| compound | system | functional | remark | distance from the N atom to its nearest neighbour, Te (charge +3) [Å] |
|---|---|---|---|---|
| rhombohedral Bi₂Te₃ | Nᵢ defect | hybrid DFT (HSE06) | this charge state isn't settled | 2.00 |